Calculated properties

Within r2SCAN+U+rVV10, the (211) surface of HgNi2O4 (I41/amd) (remark: may be polar) is found to have a specific surface energy of 1.25 J/m².
The (311) surface of Sc2RuAg (Fm-3m) was studied in r2SCAN+rVV10, where its specific surface energy equals 1.92 J/m².
the Tm3Mg2Al(10-14) surface (P-3m1, no. 164) was studied in DFT (r2SCAN), where its specific surface energy equals 1.27 J/m².
Within r2SCAN+rVV10, the MgCdSi2As4(110) surface (I-4, no. 82) is found to have a specific surface energy of 0.81 J/m².
Within DFT (r2SCAN), the scandium disilicide(107) surface (I4_1/amd, no. 141) is found to have a specific surface energy of 0.55 J/m².
Within r2SCAN+rVV10, the PtICl(10-2) surface (P-1, no. 2) is found to have a specific surface energy of 0.17 J/m².
The (221) surface of Li2RhIn (F-43m) was studied in DFT (r2SCAN), where its specific surface energy equals 1.01 J/m².
The (310) surface of HfGe2O6 (Pbcn) was studied in DFT (r2SCAN), where its specific surface energy equals 1.42 J/m².
the MgZn2S3(010) surface (Cmc2_1, no. 36) was studied in DFT (r2SCAN), where its specific surface energy equals 0.54 J/m².
Within r2SCAN+rVV10, the (103) surface of Ag3BiTe4 (I-42m) is found to have a specific surface energy of 0.33 J/m².
The (015) surface of Ta2VB4 (Immm) was studied in DFT (r2SCAN), where its specific surface energy equals 2.89 J/m².
the La5GaSn2(411) surface (I4/mcm, no. 140) was studied in DFT (r2SCAN) (remark: perhaps lowered by a distortion), where its specific surface energy equals 0.85 J/m².
the Bi3In3Se8(10-11) surface (R-3m, no. 166) was studied in r2SCAN+rVV10, where its specific surface energy equals 0.31 J/m².
Within r2SCAN+rVV10, the TbFeSi(001) surface (P4/nmm, no. 129) is found to have a specific surface energy of 0.98 J/m².
Within r2SCAN+rVV10, the CuHg2AlS4(110) surface (I-4, no. 82) (remark: perhaps lowered by a distortion) is found to have a specific surface energy of 0.69 J/m².
Within DFT (r2SCAN), the (40-1) surface of Zn2Sn2As3P (C2) is found to have a specific surface energy of 0.80 J/m².
Within r2SCAN+rVV10, the Mg2TeS(103) surface (I-42d, no. 122) is found to have a specific surface energy of 0.67 J/m².
Within DFT (r2SCAN), the double perovskite barium indium tantalate(110) surface is found to have a specific surface energy of 1.44 J/m².
the BaMg2V2O8(10-11) surface (P-3, no. 147) was studied in r2SCAN+U, where its specific surface energy equals 0.47 J/m².
Within DFT (r2SCAN), the (102) surface of Ag3Al (P4/nmm) is found to have a specific surface energy of 0.94 J/m².
the ThTaGe2(112) surface (Pnma, no. 62) was studied in r2SCAN+rVV10, where its specific surface energy equals 1.47 J/m².
Within r2SCAN+rVV10, the tetraphosphorus hexaoxide(111) surface (I-43m, no. 217) is found to have a specific surface energy of 0.08 J/m².
the tantalum tetratelluride(100) surface (P4/mcc, no. 124) was studied in DFT (r2SCAN), where its specific surface energy equals 0.11 J/m².
The (011) surface of LaCuSe2 (P21/c) was studied in r2SCAN+rVV10, where its specific surface energy equals 0.63 J/m².
Within DFT (r2SCAN), the β-niobium subnitride(21-31) surface is found to have a specific surface energy of 2.68 J/m².
the Sc2MgGe2(110) surface (P4/mbm, no. 127) was studied in DFT (r2SCAN), where its specific surface energy equals 1.45 J/m².
the BaSm2FeTe5(101) surface (I4/mcm, no. 140) was studied in DFT (r2SCAN), where its specific surface energy equals 0.44 J/m².
A (110) slab of Bi4Cu4W7O29(SO3) (P1, no. 1) was studied in DFT (r2SCAN), where its specific surface energy equals 0.50 J/m².
Within DFT (r2SCAN), the Cs2Ga2Sb2O7(0001) surface (P-3m1, no. 164) is found to have a specific surface energy of 0.14 J/m².
the ZnHfN2(10-11) surface (P3m1, no. 156) was studied in r2SCAN+rVV10 (remark: may be polar), where its specific surface energy equals 1.96 J/m².
Within DFT (PBEsol), the CuCoO2(21-30) surface (P6_3/mmc, no. 194) (no spin) is found to have a specific surface energy of 1.50 J/m².
Within DFT (r2SCAN), the LaRhIn2(112) surface (Cmcm, no. 63) is found to have a specific surface energy of 0.87 J/m².